Simulation summary

PBEsol on HSE06 geometries gives Hf_Al–S_N in w-AlN (charge 0, spin 1, about C3v symmetry, nucleus: Al with 4 N at 1.89 to 1.93 Å, 4.39 Å from the atom with the most spin) an aluminum-27 nuclear quadrupole coupling eQV_zz/h of 4.34 MHz and an atomic spin population (Voronoi partitioning) of 0.012 electrons.

DD-PBE0 on HSE06 geometries gives C on Al's site next to F on O's site in alpha-Al2O3 (space group R-3c) (charge +3, spin 1/2, about C1 symmetry, nucleus: Al with 5 O at 1.80 to 1.92 Å, 1.9 Å from the atom with the most spin) an aluminum-27 nuclear quadrupole coupling eQV_zz/h of -5.74 MHz and an atomic spin population (Voronoi partitioning) of -0.004 electrons.